Simulation summary

crystal, space group, system, functional, remark, result
monoclinic RhCu₇, P2/m, -, DFT-r2SCAN, doubtful: it includes the strain energy of another functional's geometry, ΔHf 0.02 eV/atom
Pb3ZnSSe3, Cm, -, DFT-HSE06, -, ΔHf -0.59 eV/atom
triclinic KAuSe₂O₈, P1̄, lattice parameters set to KAuS₂O₈ values, HLE16, -, hole effective mass (harmonic mean over directions) 2.881 m0
orthorhombic Al₈P₅As₃, Amm2, -, mTASK, -, electron band mass 0.31 m0
tetragonal Ti₄Mn₃Pd, P4/mmm, uniaxial strain ∥ [110]: +0.8%, DFT-PBEsol, -, "near-Fermi-level density of states (DOS, window half-width ≈ 0.2 eV) 0.686 states/eV per atom; spin polarisation near the Fermi level -23.77 %; maximum local spin moment 0.307 μ_B; E(ε) − E(0) 0.585 meV per atom; stress along the uniaxial loading direction (positive for tension) 2.179 GPa"
fergusonite LuNbO₄, -, -, optB86b-vdW, -, calculated Eg^dir 3.653 eV
monoclinic Ni₂CuAl₅, P2, -, DFT-r2SCAN, -, "near-Fermi-level density of states (DOS, window half-width ≈ 0.2 eV) 0.296 states/eV per atom"
rhombohedral AuRhO₂, R3̄m, -, DFT-HSE06, doubtful: two programs disagree under PBEsol, calculated Eg^dir 3.022 eV; median ħω of optical transitions 5.434 eV
tetragonal FeAu₅Ag₂, I4/mmm, -, DFT-PBEsol, -, "near-Fermi-level density of states (DOS, window half-width ≈ 0.2 eV) 0.707 states/eV per atom; spin polarisation near the Fermi level -61.01 %; maximum local spin moment 3.088 μ_B; magneto-crystalline anisotropy energy per atom (positive values indicate an easy axis) -0.009 meV per atom; magnetocrystalline anisotropy energy per unit volume (positive values favor an easy axis) -0.088 MJ/m³; orbital magnetic moment of the most magnetic element 0.028 μ_B"
rhombohedral LaFCl₂, R3m, uniaxial strain ∥ [11̄00]: +1.5%, HSE06+D3, doubtful: two programs disagree under rev-vdW-DF2, calculated bandgap 5.97 eV
orthorhombic Ca₂BiInS₅, Cmc2₁, -, DFT-PBEsol, -, electron band mass 0.27 m0
tetragonal Mg₂Cd₂S₂TeSe, P4/mmm, -, r2SCAN+D3(BJ), -, cell volume per atom 21.7 Å^3/atom
monoclinic C₂₉H₂₃OP, Cc, -, rVV10, -, distance from phosphorus to the closest atom in its first coordination shell 1.512 Å; first-shell P bond distance (max.) 1.512 Å
trigonal BaMnWO₆, P312, -, MACE-MPA-0 (machine-learned potential), -, cell volume per atom 15.3 Å^3/atom
hexagonal Mo₄CrAlN₂, P6̄m2, -, MACE-MPA-0 (machine-learned potential), doubtful: it relaxed to a cell whose proportions differ from the given one's by over 8%, ΔHf -0.05 eV/atom
Ta2TiMo9, Immm, -, r2SCAN+SOC, -, "near-Fermi-level density of states (DOS, window half-width ≈ 0.4 eV) 0.525 states/eV per atom"
monoclinic In₂Si₂O₇, C2/m, uniaxial strain ∥ [001]: -0.8%, PET-OMAD-S (machine-learned potential), -, E(ε) − E(0) 0.323 meV per atom; stress along the uniaxial loading direction (positive for tension) -1.067 GPa
orthorhombic Y₂ScInN₄, Cmmm, -, PET-OMAD-S (machine-learned potential), -, VRH shear modulus G 106.4 GPa; polycrystalline Young's modulus (Hill) 263.5 GPa; Voigt-Reuss-Hill Poisson ratio ν_VRH 0.238; longitudinal sound velocity vl (polycrystalline) 7.062 km s⁻¹; transverse acoustic velocity vT in polycrystalline form 4.139 km s⁻¹; θD^el 578.7 K
tetragonal Mg₂RuCu, P4/mmm, (110) plane strained biaxially by +3%, DFT-r2SCAN, -, cell volume per atom 15.4 Å^3/atom
trigonal YGaN₂, P3m1, -, DFT-r2SCAN, -, elastic stiffness c33 228.1 GPa; elastic stiffness c44 25.77 GPa; Voigt-Reuss-Hill Poisson ratio ν_VRH 0.362; longitudinal sound velocity vl (polycrystalline) 6.003 km s⁻¹; transverse acoustic velocity vT in polycrystalline form 2.793 km s⁻¹; θD^el 381.7 K
CoCuAl, I4mm, -, OFR2, doubtful: it includes the strain energy of another functional's geometry, ΔHf -0.20 eV/atom
monoclinic IrPt₂Al₄, C2/m, -, SevenNet-0 (machine-learned potential), -, cell volume per atom 15.8 Å^3/atom
monoclinic PdPbS₂Te, C2/m, -, r2SCAN+rVV10, -, Pb-site bond length averaged over the 3 nearest neighbours 2.765 Å
hexagonal Nb₂Mn₃Pd, P6₃/mmc, -, DFT-r2SCAN, -, "near-Fermi-level density of states (DOS, window half-width ≈ 0.4 eV) 0.884 states/eV per atom"
hexagonal TaCoRu, P6₃/mmc, -, DFT-r2SCAN, -, density ρ 13.88 g cm⁻³; mean nearest-neighbor separation 2.506 Å; lattice constant a 4.223 Å; c lattice constant 5.282 Å; Ru-site bond length averaged over the 12 nearest neighbours 2.751 Å
tetragonal SnHgZn₂S₄, I4̄2m, -, DFT-r2SCAN, -, calculated Eg^dir 1.645 eV
tetragonal NbNO₅, P4/nmm, -, PET-MAD-S 1.6 (machine-learned potential), without LO-TO splitting, top zone-centre optical mode 1066 cm^-1
rhombohedral Na₄KI₅, R3̄m, -, SevenNet-0 (machine-learned potential), -, incompressibility 15 GPa
monoclinic AuBr₃, P2₁/c, -, r2SCAN+D3(BJ), -, hole effective mass (harmonic mean over directions) 2.258 m0
rhombohedral Cr₃Mo₃Si₂, R3̄, at 7.5 gigapascals, DFT-r2SCAN, -, "near-Fermi-level density of states (DOS, window half-width ≈ 0.4 eV) 0.569 states/eV per atom"
hexagonal La₂AuHgSi₂, P6̄m2, -, SevenNet-0 (machine-learned potential), -, ΔHf -0.70 eV/atom
orthorhombic ZrCoNiZn, F222, -, DFT-HSE06, -, "near-Fermi-level density of states (DOS, window half-width ≈ 0.2 eV) 0.294 states/eV per atom; average electron speed at the Fermi level 6.230 10⁵ m/s"